First-principles data

- CuSnO(AsO$_{4}$) (C2/c, #15): r2SCAN As–O nearest-neighbor distance 1.69 Å, Cu–O nearest-neighbor distance 1.91 Å, Sn–O nearest-neighbor distance 2.00 Å